Computed values

Compound & Symmetry & Case & Method & Remark & Result \\
\hline
CSi & P6₃mc & brittle cleavage on a (0001) plane containing an interstitial hydrogen layer, 4H polytype, areal density 6.1 H nm⁻² or 1 H per 2 primitive surface cells, neutral, fracture between atomic planes 1.89 Å apart, Si outermost on one fracture face and C on the other & r²SCAN & may depend on the slab's thickness & largest atomic magnetic moment (rigidly separated, far apart) 0.42 μB \\
adsorbate-free Co (0001) facet & - & surface Co atom (bonded to 9 Co, and to C of the adsorbate; level with the adsorbate-free surface's top heavy atom) beside intact adsorbed benzotriazole, 1.19 nm⁻² coverage & RPBE ΔSCF on r²SCAN+rVV10 geometries & its lab check passed, but had no case like this; its calibration, in a metal, may not carry over; about the mean of a spin-split line & core-level Co 2p3/2 binding energy (from the Fermi level, calibrated to one measured line) 778.11 eV \\